Cs2PbSnI6 (P4/m) was studied in PET-OMAD-S (machine-learned potential), where its bulk modulus K equals 16 GPa.
Zn2SSe (P3m1) was studied in GGA-PBEsol, where its G$_{Hill}$ equals 30.61 GPa, its modulus of elasticity (Hill average) equals 80.28 GPa, its c$_{11}$ equals 113.8 GPa, its c$_{12}$ equals 53.38 GPa and its c$_{13}$ equals 41.95 GPa.
Si7C4Ge3 (Imm2) (+3% biaxial strain in the (001) plane, other dimensions held) was studied in MACE-MPA-0 (machine-learned potential), where its total energy per atom referenced to zero strain equals 17.71 meV per atom and its average in-plane normal stress (+ tensile, − compressive) equals 6.113 GPa.
ordered In$_{0.5}$Ga$_{0.5}$P$_{0.5}$Sb$_{0.5}$ (Pmm2, No. 25) was studied in LAK (remark: doubtful: it includes the strain energy of another functional's geometry), where its formation enthalpy equals -0.3 eV per atom.
Within DFT-LDA, HfZrIrP (Pm, No. 6) is found to have an average volume per atom of 17 A^3/atom.
indium monoiodide (Cmcm, No. 63) (-1.6% uniaxial strain along [010]) was studied in rev-vdW-DF2, where its average electron effective mass equals 0.23 m_e.
Within GGA-PBE, PdNi$_{3}$Ge$_{4}$ (Pm, No. 6) (+2% uniaxial strain along [010]) is found to have a density of states within about 0.2 eV of the Fermi energy of 0.338 states/eV per atom, a total energy per atom referenced to zero strain of 1.663 meV per atom and a uniaxial tensile stress (negative in compression) of 1.822 GPa.
A 2D sheet of GeSb$_{2}$SeTe$_{3}$ (+1% uniaxial strain along a shortest lattice vector) was studied in GGA-PBE, where its calculated band gap equals 0.2 eV.